Computed values

Crystal, Space group, System, Functional, Electronic DOS in a window of about ±0.4 eV centered on the Fermi energy [states/eV per atom]
Ru3IrCu2Al6, P4mm, "neutral Ru-on-Al antisite (site 4 of 6), 48-atom cell", DFT (r2SCAN), 0.473